Q: What does PBEsol on r2SCAN geometries give for Re diffusion via vacancies in ruthenium monosilicide (RuSi) (Pm3̄m, #221) (on Si's site, paired with a vacancy of Si) (remark: not checked against measurements; activation energies built on it missed their lab check)?
A: The migration barrier (in all three dimensions) is 2.21 eV and the top of the highest hop in which the guest moves (above the lowest guest-vacancy pair) is 2.01 eV.